First-principles data

Crystal & Space group & System & Method & Remark & Result \\
\hline
3R-MoS$_2$ & #160 & - & PBEsol+DMFT & - & largest long-lived d-shell local moment in the paramagnetic state 0.069 μB; maximum short-time (τ = 0) d-shell moment 1.728 μB \\
Nb$_2$WSi$_6$ & #21 & - & PBEsol+DMFT & - & largest long-lived d-shell local moment in the paramagnetic state 0.053 μB; maximum short-time (τ = 0) d-shell moment 1.709 μB; quasiparticle mass enhancement 1.048 \\
3R-CuAlO$_2$ & - & - & PBEsol+DMFT & - & largest long-lived d-shell local moment in the paramagnetic state 0.008 μB; maximum short-time (τ = 0) d-shell moment 0.364 μB \\
V$_4$CN$_3$ & #35 & - & PBEsol+DMFT & - & largest long-lived d-shell local moment in the paramagnetic state 0.153 μB; maximum short-time (τ = 0) d-shell moment 1.703 μB; quasiparticle mass enhancement 1.255 \\
CaFeOS & P21 & - & PBEsol+DMFT & - & largest long-lived d-shell local moment in the paramagnetic state 3.788 μB; maximum short-time (τ = 0) d-shell moment 3.819 μB \\
PbRu$_2$O$_6$ & #162 & - & PBEsol+DMFT & - & largest long-lived d-shell local moment in the paramagnetic state 0.773 μB; maximum short-time (τ = 0) d-shell moment 1.829 μB; quasiparticle mass enhancement 1.855 \\
TiRhPt & P63/mmc & - & PBEsol+DMFT & - & largest long-lived d-shell local moment in the paramagnetic state 0.112 μB; maximum short-time (τ = 0) d-shell moment 1.556 μB; quasiparticle mass enhancement 1.114 \\
Ta$_3$W$_2$Mo & #10 & - & PBEsol+DMFT & - & largest long-lived d-shell local moment in the paramagnetic state 0.056 μB; maximum short-time (τ = 0) d-shell moment 1.730 μB; quasiparticle mass enhancement 1.013 \\
RhSn$_2$ & #225 & (001) in-plane biaxial strain of +1% & PBEsol+DMFT & - & largest long-lived d-shell local moment in the paramagnetic state 0.000 μB; maximum short-time (τ = 0) d-shell moment 1.111 μB; quasiparticle mass enhancement 1.030 \\
FeIrRh$_3$ & #8 & - & PBEsol+DMFT & not the ground state & largest long-lived d-shell local moment in the paramagnetic state 2.351 μB; maximum short-time (τ = 0) d-shell moment 2.701 μB \\
SbCoF$_6$ & #148 & - & PBEsol+DMFT & - & largest long-lived d-shell local moment in the paramagnetic state 2.855 μB; maximum short-time (τ = 0) d-shell moment 2.885 μB \\
AlPd2Cu & Fm-3m & - & PBEsol+DMFT & - & largest long-lived d-shell local moment in the paramagnetic state 0.021 μB; maximum short-time (τ = 0) d-shell moment 0.661 μB; quasiparticle mass enhancement 1.012 \\
TaPdSi & #62 & - & PBEsol+DMFT & - & largest long-lived d-shell local moment in the paramagnetic state 0.030 μB; maximum short-time (τ = 0) d-shell moment 0.798 μB; quasiparticle mass enhancement 1.009 \\
half-Heusler NbIrGe & - & - & PBEsol+DMFT & - & largest long-lived d-shell local moment in the paramagnetic state 0.026 μB; maximum short-time (τ = 0) d-shell moment 1.680 μB \\
Ti$_2$Mn$_3$Fe & #166 & - & PBEsol+DMFT & - & largest long-lived d-shell local moment in the paramagnetic state 0.521 μB; maximum short-time (τ = 0) d-shell moment 2.051 μB; quasiparticle mass enhancement 1.549 \\
PdCoIn$_2$ & #225 & - & PBEsol+DMFT & - & largest long-lived d-shell local moment in the paramagnetic state 0.780 μB; maximum short-time (τ = 0) d-shell moment 1.495 μB; quasiparticle mass enhancement 2.228 \\